Calculated properties

Formula  Symmetry  Case  Theory  Remark  Result  experiment
YIr2Sn  I4/mmm  -  r²SCAN  -  density 13.53 g/cm³; mean distance to the nearest neighbour 2.886 Å; lattice constant a 4.435 Å; lattice constant c 7.387 Å; mean distance from the Ir site to its 14 nearest neighbours 3.073 Å  -
RbNa3Te2  P-3m1  on the lattice of RbAg3Te2  PBEsol  -  lowest optical phonon at the zone centre (negative if imaginary) -122.3 cm⁻¹  -
Sc4Bi3Te  #65  -  PBEsol  -  volume 25.8 Å³ per atom  -
RbTlPdF3Br  #6  -  HSE06  -  mean distance from Rb to its 6 nearest neighbours 2.931 Å; mean distance from Tl to its 6 nearest neighbours 2.979 Å  -
NbNi2Sn  Fm-3m  -  PBEsol  -  density of states within about 0.2 eV of the Fermi level 0.590 states/eV per atom; mean Fermi velocity 3.978 10⁵ m/s; Drude plasma energy (mean over directions) 4.449 eV; resistivity times mean free path, ρλ (mean over directions) 10.90 10⁻¹⁶ Ω m²  -
AgCdAsS4  #82  on the lattice of AgZnAsS4  PBEsol  -  static permittivity 12.1  -
In3Al2Sb5  #119  -  rev-vdW-DF2  -  energy of formation -0.09 eV per atom  -
Y2ZrP3  #139  -0.5% biaxial strain in the (001) plane  N12  -  volume 19.6 Å³ per atom  -
YOsH6  #166  -  r²SCAN  -  density of states within about 0.2 eV of the Fermi level 0.069 states/eV per atom; spin polarisation near the Fermi level -61.69 %  -
Ag4ZnCuAl2  #65  on the lattice of Pd4ZnCuAl2  PBEsol  -  calculated band gap 0.00 eV  -
Cr5Al  #123  -  LAK  doubtful  net moment 0.49 μB per atom  -
Si2CN4  #41  +0.75% shear strain between [001] and [100]  G0W0+BSE  -  binding energy of the lowest direct exciton 1.554 eV; refractive index at 589 nm with excitons 1.850  -
Co2Ni2GeSi  #99  -  MACE-MPA-0 (machine-learned potential)  without LO-TO splitting  top optical phonon 387 cm⁻¹  -
W3TiV2C6  #156  -  r2SCAN+SOC  -  energy of formation -0.25 eV per atom  -
Zn4S3Te  #160  -4.5% uniaxial strain along [0001], other dimensions held  rSCAN  -  calculated smallest direct gap 0.894 eV  -
Y2CuGe  #38  -  PET-OMAD-S (machine-learned potential)  -  energy of formation -0.63 eV per atom  -
Sb2S2Te  #166  +1.5% biaxial strain in the (0001) plane  r2SCAN+D4  -  volume 27.4 Å³ per atom  -
MoN  #194  +0.75% uniaxial strain along [0001]  BEEF-vdW  -  density of states within about 0.2 eV of the Fermi level 0.401 states/eV per atom; energy relative to the unstrained cell 1.107 meV/atom; uniaxial stress, positive in tension 4.781 GPa  -
GeSi3  #115  -  PBEsol  -  lowest optical phonon at the zone centre (negative if imaginary) 116.0 cm⁻¹; lattice thermal conductivity across the c axis at 300 K 75.53 W/(m K)  Si0.75Ge0.25 (alloy, amorphous): thermal conductivity 0.76 W/(m K) (film, differential 3-omega)
Y2BiSbSe6  #6  -  PBEsol  -  bulk modulus 54 GPa  -
BaSr2CaS4  P2/m  -  r²SCAN  -  density 3.572 g/cm³; mean distance to the nearest neighbour 3.005 Å; lattice constant a 7.427 Å; lattice constant b 4.289 Å; lattice constant c 7.441 Å; β of the conventional cell 109.4 °  -
antiperovskite Sc3InN  Pm-3m  -2% uniaxial strain along [111]  r²SCAN  -  density of states within about 0.2 eV of the Fermi level 0.467 states/eV per atom; energy relative to the unstrained cell 4.868 meV/atom; uniaxial stress, positive in tension -4.489 GPa  -
Li4CdN2  #166  -  RPA@r2SCAN  -  energy of formation -0.33 eV per atom  -
Ag2CuAl  #47  -  PBEsol  -  energy of formation -0.04 eV per atom  -